Computed values

compound & system & theory & remark & calculated bandgap shift of the undoped host with the same number of added electrons and a uniform compensating background [eV] & absorption-edge blueshift for the pristine host with as many added electrons and a uniform compensating background [eV] & m*_opt (undoped host + jellium, same electron concentration) [mₑ] & unscreened ω_p of the jellium-compensated pristine host at equal electron concentration [eV] \\
\hline
Br-doped SnO₂ (P42/mnm, 3.12% of O sites substituted, 1.7×10²¹ cm⁻³) & periodic array of neutral dopants, at the undoped r2SCAN lattice, site symmetry m, no spin-orbit coupling & LAK on r2SCAN geometries & the same calculation in HSE06 missed its lab check; another form is close in energy, and other methods may prefer it & -0.004 & 1.777 & 0.453 & 2.29 \\
ZnO:F (P63mc, [F] = 2.6×10²¹ cm⁻³, 6.25% of O sites) & neutral dopants in a periodic supercell, undoped r2SCAN lattice parameters, without SOC & DFT (r2SCAN) & the same calculation in HSE06 missed its lab check & -0.057 & 1.958 & 0.583 & 2.50 \\